First-principles data

Task: estimate the HSE06-D3(BJ) on r2SCAN+rVV10 geometries result for WSSe bilayer in the midpoint stacking of AbA BcB and AbA CaC, layers Se-W-S (lower) and S-W-Se (upper) counted from the bottom (at 8 GPa vertical pressure, sites listed from the bottom up, capitals for anions) (remark: not checked against measurements; sensitive to the layer spacing, which this method didn't relax).
Answer: enthalpy relative to AbA BcB stacking 73.02 meV per unit cell